Computed values

We ran ωB97M-V//r²SCAN+rVV10 on the etch step HCl(g) → Cl (on 2 Sr) + H (on 1 O) (HCl splitting its H-Cl bond, starting over Sr and O) on (001)-oriented tetragonal SrTiO3 with a clean SrO-terminated surface (in-plane supercell area: 1.21 nm2) (remark: not checked against measurements) and found that its reaction energy referenced to the separated reactants is -2.73 eV.
When SiCl2CH3* dissociation to SiClCH3* + Cl* at the (110) surface of molybdenum is calculated with rev-vdW-DF2 (remark: not checked against measurements), the energy of reaction with all species adsorbed separately is -0.50 eV.
When the reaction Ru(dmbd)(CO)3 → Ru(dmbd)(CO)2* + CO (Ru(dmbd)(CO)3 = tricarbonyl(2,3-dimethylbutadiene)ruthenium) on non-crystalline Al2O3 with 7.2 surface OH groups per square nanometer (1.11 nm² periodic slab model) is calculated with rev-vdW-DF2//r²SCAN+rVV10 (remark: not checked against measurements; one patch of a glass that a learned potential made; the slab has a lower form), the adsorbed-product state energy with respect to the isolated reactants is 0.30 eV, the E(separated products) − E(separated reactants) is 0.44 eV and the gaseous product desorption energy is 0.14 eV.
We ran r²SCAN+rVV10 on the reaction MoO2Cl2 → MoO2Cl* + Cl* at a full inhibitor layer of aniline (bound by aniline + OH* → C6H6N* + H2O; 4.2 per nm²) on non-crystalline HfO2 with 6.7 surface OH groups per square nanometer (1.19 nm² periodic slab model) (remark: not checked against measurements; in the adsorbed product the ligand only bridges to the surface; one patch of a glass that a learned potential made) and found that its adsorbed-product state energy with respect to the isolated reactants is 0.20 eV.
We ran r²SCAN+rVV10 on the reaction Ru(acac)2(CO)2 → C12H13O6Ru* + H* (by C-H scission; Ru(acac)2(CO)2 = bis(acetylacetonato)dicarbonylruthenium) on bare TiSi2(001) in the C54 phase (1.57 nm² periodic slab model) (remark: not checked against measurements; the slab has a lower form) and found that its adsorbed-product state energy with respect to the isolated reactants is -2.73 eV.
When the reaction Ru(EtCp)2 → C14H17Ru* + H* (by C-H scission; Ru(EtCp)2 = bis(ethylcyclopentadienyl)ruthenium) at a full inhibitor layer of trimethoxy(propyl)silane (bound by Si(nPr)(OMe)3 → SiC6H15O3* + ½ H2; 1.9 per nm²) on bare Ru(0001) (1.57 nm² cell) is calculated with r²SCAN+rVV10 (remark: not checked against measurements), the adsorbed-product state energy with respect to the isolated reactants is -0.17 eV.
When the reaction Mo(CO)6 → Mo(CO)5* + CO* on clean Pt(111) surface (1.07 nm² periodic slab model) is calculated with optB88-vdW//r²SCAN+rVV10 (remark: not checked against measurements; its electronic state is in doubt), the annealed-surface reaction energy, separated reactants to adsorbed products is -3.11 eV.
We ran r²SCAN+rVV10//rev-vdW-DF2 on SiICH2CHCH2(ads) → CH2CHCH2(ads) + SiI(ads) on PtSi(011) with Si termination, axes b < a < c (remark: not checked against measurements) and found that its energy of reaction with all species adsorbed separately is 0.25 eV.
When the reaction RhCl(PF3)* → RhCl* + PF3* on Rh(111) precovered with 4.0 CO per nm² (1.01 nm² cell) is calculated with rev-vdW-DF2 (remark: this method puts whole depositions too far uphill), the energy of reaction with all species adsorbed separately is -0.06 eV.
When the reaction [C2H4S2]H* + HfCl4 → [C2H4S2]HfCl3* + HCl at a full inhibitor layer of 1,2-ethanedithiol (bound by ethanedithiol + NH2* → C2H5S2* + NH3; 3.4 per nm²), less one molecule per cell, on a-Si3N4 surface bearing 4.3 NH2 groups and 4.3 NH groups per nm² (1.16 nm² periodic slab model) is calculated with rev-vdW-DF2//r²SCAN+rVV10 (remark: not checked against measurements; its edge-sharing tetrahedra may be unusually reactive; one patch of a glass that a learned potential made; the reference layer relaxed to a lower form; the slab has a lower form), the adsorbed-product state energy with respect to the isolated reactants is -0.03 eV and the E(separated products) − E(separated reactants) is 0.45 eV.
When the reaction O-SiMe2(NMe2)* + OH → O-SiMe2(NMeCH2)* + H2O (hydrogen abstraction by a radical; following O-H* + SiMe2(NMe2)2 → O-SiMe2(NMe2)* + HNMe2; the grafted Si is bonded to one O of the surface) on hydroxylated (101) surface of α-cristobalite SiO2, 4.9 OH nm⁻², all single silanols (1.63 nm² simulation cell) is calculated with HSE06-D3(BJ)//r²SCAN+rVV10 (remark: not checked against measurements), the E(separated products) − E(separated reactants) is -1.03 eV, the energy of the adsorbed products relative to the separated reactants, before desorption is -1.28 eV and the ΔE_des of the gaseous product is 0.24 eV.
We ran optB88-vdW//rev-vdW-DF2 on CH3N(CH)CH2* dissociation to CH3N(CH)CH* + H* at the (111) surface of nickel (remark: not checked against measurements) and found that its energy of reaction with all species adsorbed separately is -0.05 eV.
We ran rev-vdW-DF2//r²SCAN+rVV10 on the reaction Ru(tmm)(CO)3 → C7H5O3Ru* + H* (by C-H scission; Ru(tmm)(CO)3 = tricarbonyl(trimethylenemethane)ruthenium) at a full inhibitor layer of acetic acid (bound by AcOH → C2H3O2* + ½ H2; 6.8 per nm²), less one molecule per cell, on clean Co(0001) surface (1.47 nm² periodic slab model) (remark: not checked against measurements; the inhibitors move aside, over an unknown barrier) and found that its adsorbed-product state energy with respect to the isolated reactants is 0.74 eV.
We ran r²SCAN+rVV10//rev-vdW-DF2 on the dissociation of adsorbed Al(CH3)ClF into adsorbed Al(CH3)F and Cl on the Al/Ir-terminated IrAl(110) surface (remark: this method puts whole depositions too far uphill) and found that its energy of reaction with all species adsorbed separately is 0.08 eV.
We ran optB88-vdW//rev-vdW-DF2 on the reaction Al(N(CH3)2)2(Cp)* → Al(N(CH3)2)(Cp)* + N(CH3)2* on Al-terminated Al3Ta(110) (remark: this method puts whole depositions too far uphill) and found that its energy of reaction with all species adsorbed separately is -0.01 eV.
We ran optB88-vdW//rev-vdW-DF2 on the dissociation of adsorbed CH2CHCCH into adsorbed CH2CHCC and H on the Al/Co-terminated CoAl(110) surface (remark: not checked against measurements) and found that its energy of reaction with all species adsorbed separately is 0.01 eV.
We ran rev-vdW-DF2//r²SCAN+rVV10 on the reaction O-[C3H9Si]* + Zr(NMe2)4 → O-Zr(NMe2)3* + [C3H9Si]NMe2 (Zr(NMe2)4 = tetrakis(dimethylamido)zirconium) at a full inhibitor layer of (dimethylamino)trimethylsilane (bound by SiMe3(NMe2) + H* → SiC3H9* + C2H7N; 3.0 per nm²) on hydroxylated m-ZrO2(-111), bridging OH coverage 4.5 nm⁻² (1.33 nm² periodic slab model) (remark: not checked against measurements) and found that its adsorbed-product state energy with respect to the isolated reactants is 2.15 eV and its E(separated products) − E(separated reactants) is 0.04 eV.
When CH2CH(ads) → C2H2(ads) + H(ads) on TiSi(210) (Si termination, b < c < a setting) is calculated with r²SCAN+rVV10//rev-vdW-DF2 (remark: not checked against measurements), the energy of reaction with all species adsorbed separately is 0.00 eV.
We ran RPBE//rev-vdW-DF2 on H elimination from adsorbed cyclo[C(CHCH)CHCHCHCH] to adsorbed cyclo[C(CHC)CHCHCHCH] plus adsorbed H on the Al-terminated RuAl(100) surface (remark: not checked against measurements) and found that its energy of reaction with all species adsorbed separately is 0.91 eV.
We ran r²SCAN on r²SCAN+rVV10 geometries on the reaction B-C + HF → B-F + H-C of one molecule with one B-C bond in Si28B24N54C8H10 model of amorphous SiBCN with 8 at.% hydrogen (3 typical bonds, averaged) (remark: the same calculation in r2SCAN+rVV10 missed its lab check on reaction energies; the glass is a bond-switching model; this glass's gap and easiest reactions may be those of defects; many such bonds gave no path) and found that its overall reaction energy from the free gas molecule and guest-free glass to the product (negative if downhill) is -0.61 eV.
When the reaction Si-CH3 + H2S → Si-SH + CH4 of one molecule with one Si-CH3 bond in low-k organosilicate glass (SiCOH) with a 2:3 CH3:Si ratio (Si27C18O45H54 supercell) (at one 1.84 Å Si–C linkage selected for a low-energy saddle point, target Si bonded to 3 O and 1 C, leaving C to 3 H and 1 Si, with Si–C–X angles of 109°, 112° and 112°) is calculated with PBE0-D3(BJ) on r²SCAN+rVV10 geometries (remark: the same calculation in r2SCAN+rVV10 missed its lab check on reaction energies; the glass is a bond-switching model), the reaction energy ΔE (from the isolated molecule and bare glass, byproduct released as gas, negative if favorable) is -0.74 eV.
When the reaction Al(N(CH3)3)* → Al* + N(CH3)3* on Al-terminated θ-CuAl2(001) is calculated with optB88-vdW//rev-vdW-DF2 (remark: this method puts whole depositions too far uphill), the energy of reaction with all species adsorbed separately is -0.19 eV.
We ran rev-vdW-DF2//r²SCAN+rVV10 on the reaction CH3* + H* → CH4(g) (recombinative desorption) at an atom of a step's edge and the lower terrace's nearest (Si-CH3 and C-H) on H-covered 4H-SiC(000-1) with bilayer steps, apart from the reacting sites (2.62 nm² simulation cell) (remark: not checked against measurements; a state with two lone dangling bonds may have a lower, spin-polarized form) and found that its reaction energy to the separated products is 3.13 eV, its ΔE_rxn (adsorbed products, before desorption) is 2.88 eV and its ΔE_des of the gaseous product is 0.25 eV.
We ran r²SCAN+rVV10//rev-vdW-DF2 on cyclo[CH(O)CH2CH2CHCHCH2CH2CH]* → cod* + O* on Ir(211) (cod: 1,5-cyclooctadiene) (remark: not checked against measurements) and found that its energy of reaction with all species adsorbed separately is -1.03 eV.
When the reaction CHC* → CH* + C* on Al/Sc-terminated Al3Sc(111) precovered with 13.8 N per nm² (periodic surface cell of 1.16 square nanometres) is calculated with r²SCAN+rVV10//rev-vdW-DF2 (remark: not checked against measurements; the surface itself rearranges; the layer rearranges into a lower form than its reference; the layer rearranges into a higher form than its reference, and a lower one may exist; an adsorbed state may be short-lived; an adsorbed atom has sunk below the surface; the layer has a lower arrangement that the search missed; the layer is metastable), the energy of reaction with all species adsorbed separately is 0.81 eV.
We ran RPBE//rev-vdW-DF2 on the surface step Al(C2H5)3* + RhCl(CO)2* → Al(C2H5)3Cl* + Rh(CO)2* on the Al/Rh-terminated (110) face of RhAl (remark: this method puts whole depositions too far uphill) and found that its energy of reaction with all species adsorbed separately is -0.51 eV.
When the reaction cyclo[CCHCHCHCH]* → CHCHCHCCH* on Cu(111) is calculated with RPBE//rev-vdW-DF2 (remark: not checked against measurements), the energy of reaction with all species adsorbed separately is 0.74 eV.
When the reaction Sn (adatom) + Ga (top layer) → Sn (top layer) + Ga (adatom) (an adatom's exchange into the top layer) on clean (110) face of GaAs (1.35 nm² simulation cell) is calculated with r²SCAN+rVV10 (remark: not checked against measurements), the E_rxn is 0.04 eV.
We ran RPBE//rev-vdW-DF2 on the reaction TiNF3* → TiNF2* + F* on N/Ti-terminated TiN(100) (remark: this method puts whole depositions too far uphill) and found that its energy of reaction with all species adsorbed separately is 0.41 eV.
We ran optB88-vdW//rev-vdW-DF2 on the splitting of SiH3SiH* into SiH3* and SiH* on the tetragonal WSi2(112) surface with silicon as the outermost layer (remark: not checked against measurements) and found that its energy of reaction with all species adsorbed separately is -0.30 eV.
When SiH2I2_ads → SiHI2_ads + H_ads on silicon-terminated NiSi2(111) is calculated with RPBE//rev-vdW-DF2 (remark: not checked against measurements), the energy of reaction with all species adsorbed separately is -0.78 eV.
We ran rev-vdW-DF2 on the reaction Zr(N(CH3)2)4* + H* → Zr(N(CH3)2)3* + HN(CH3)2* on Si-terminated ZrSi2(021) (axes c < a < b) (remark: this method puts whole depositions too far uphill) and found that its energy of reaction with all species adsorbed separately is -0.09 eV.